- trigonal Ag5Pb2O6 (P-31m), geometry optimized at the r²SCAN level: LAK + Boltzmann transport with a constant mean free path (remark: the same calculation in r2SCAN missed its lab check) apparent carrier density from the size of the mean Hall coefficient at 295 K 0.694 ×10²² cm⁻³, Hall mobility at 295 K per nm of mean free path 1.80 cm²/(V s)
- Y2Al (Pnma), r2SCAN structure, axes b < a < c: r2SCAN + spin-orbit coupling + Boltzmann transport with a constant mean free path (remark: the same calculation in r2SCAN missed its lab check) apparent carrier density from the size of the mean Hall coefficient at 295 K 3.40 ×10²² cm⁻³, Hall mobility at 295 K per nm of mean free path 0.727 cm²/(V s)
- monoclinic Nb7As4 (C2/m), relaxed using the r2SCAN functional, b the shortest axis and a the longest: r2SCAN + spin-orbit coupling + Boltzmann transport with a constant mean free path (remark: the same calculation in r2SCAN missed its lab check) apparent carrier density from the size of the mean Hall coefficient at 295 K 10.5 ×10²² cm⁻³, Hall mobility at 295 K per nm of mean free path 0.258 cm²/(V s)
- cubic Au2Bi (Fd-3m), geometry optimized at the r²SCAN level: PBEsol + Boltzmann transport with a constant mean free path (remark: the same calculation in r2SCAN missed its lab check) apparent carrier density from the size of the mean Hall coefficient at 295 K 2.69 ×10²² cm⁻³, Hall mobility at 295 K per nm of mean free path 0.942 cm²/(V s)
- full-Heusler Ni2HfSn (Fm-3m), geometry optimized at the r²SCAN level: HSE06 + Boltzmann transport with a constant mean free path (remark: the same calculation in r2SCAN missed its lab check) apparent carrier density from the size of the mean Hall coefficient at 295 K 1.66 ×10²² cm⁻³, Hall mobility at 295 K per nm of mean free path 2.39 cm²/(V s)
- HfNiAl (P-62m), r2SCAN structure: HSE06 + Boltzmann transport with a constant mean free path (remark: the same calculation in r2SCAN missed its lab check; so anisotropic that a polycrystal's value can lie far from the mean) apparent carrier density from the size of the mean Hall coefficient at 295 K 0.129 ×10²² cm⁻³
- LuGe2 (Cmcm), r2SCAN structure, axes c < a < b: r2SCAN + spin-orbit coupling + Boltzmann transport with a constant mean free path (remark: the same calculation in r2SCAN missed its lab check; so anisotropic that a polycrystal's value can lie far from the mean) apparent carrier density from the size of the mean Hall coefficient at 295 K 2.11 ×10²² cm⁻³, Hall mobility at 295 K per nm of mean free path 2.26 cm²/(V s)
- Lu5Pb3 (P63/mcm), r2SCAN structure: r2SCAN + Boltzmann transport with a constant mean free path (remark: this method missed its lab check) apparent carrier density from the size of the mean Hall coefficient at 295 K 1.09 ×10²² cm⁻³, Hall mobility at 295 K per nm of mean free path 1.38 cm²/(V s)
- Ca4Pd4Si3 (C2/c), r2SCAN structure, axes b < c < a: PBEsol + Boltzmann transport with a constant mean free path (remark: the same calculation in r2SCAN missed its lab check) apparent carrier density from the size of the mean Hall coefficient at 295 K 3.68 ×10²² cm⁻³, Hall mobility at 295 K per nm of mean free path 0.585 cm²/(V s)
- rhombohedral BaNi12B6 (R-3m), geometry optimized at the r²SCAN level: r2SCAN + spin-orbit coupling + Boltzmann transport with a constant mean free path (remark: the same calculation in r2SCAN missed its lab check) apparent carrier density from the size of the mean Hall coefficient at 295 K 6.84 ×10²² cm⁻³, Hall mobility at 295 K per nm of mean free path 0.564 cm²/(V s)
- Li2AgIn (F-43m), r2SCAN structure: r2SCAN + spin-orbit coupling + Boltzmann transport with a constant mean free path (remark: the same calculation in r2SCAN missed its lab check) apparent carrier density from the size of the mean Hall coefficient at 295 K 9.27 ×10²² cm⁻³, Hall mobility at 295 K per nm of mean free path 0.684 cm²/(V s)
- MgOs3B4 (Cmcm), r2SCAN structure, axes a < c < b: r2SCAN + Boltzmann transport with a constant mean free path (remark: this method missed its lab check; the bands' parts of the mean Hall coefficient nearly cancel, so unequal scattering could change even its sign; so anisotropic that a polycrystal's value can lie far from the mean) apparent carrier density from the size of the mean Hall coefficient at 295 K 14.4 ×10²² cm⁻³, Hall mobility at 295 K per nm of mean free path 0.251 cm²/(V s)
- hexagonal CaCuP (P63/mmc), geometry optimized at the r²SCAN level: r2SCAN + Boltzmann transport with a constant mean free path (remark: this method missed its lab check; its Fermi surface is small, so slight doping could change this greatly; it has a gap, or nearly one, in some functional, so may be no metal; the bands' parts of the mean Hall coefficient nearly cancel, so unequal scattering could change even its sign; so anisotropic that a polycrystal's value can lie far from the mean) apparent carrier density from the size of the mean Hall coefficient at 295 K 0.0535 ×10²² cm⁻³, Hall mobility at 295 K per nm of mean free path 2.09 cm²/(V s)
- Rh5B4 (P63/mmc), r2SCAN structure: r2SCAN + Boltzmann transport with a constant mean free path (remark: this method missed its lab check) apparent carrier density from the size of the mean Hall coefficient at 295 K 2.41 ×10²² cm⁻³, Hall mobility at 295 K per nm of mean free path 1.65 cm²/(V s)
- orthorhombic TiOsSi (Ima2), r2SCAN-optimized geometry with lattice parameters c < a < b: r2SCAN + spin-orbit coupling + Boltzmann transport with a constant mean free path (remark: the same calculation in r2SCAN missed its lab check; so anisotropic that a polycrystal's value can lie far from the mean) apparent carrier density from the size of the mean Hall coefficient at 295 K 2.65 ×10²² cm⁻³, Hall mobility at 295 K per nm of mean free path 0.615 cm²/(V s)
- LuB4 (P4/mbm), r2SCAN structure: PBEsol + Boltzmann transport with a constant mean free path (remark: the same calculation in r2SCAN missed its lab check; so anisotropic that a polycrystal's value can lie far from the mean) apparent carrier density from the size of the mean Hall coefficient at 295 K 1.27 ×10²² cm⁻³, Hall mobility at 295 K per nm of mean free path 1.70 cm²/(V s)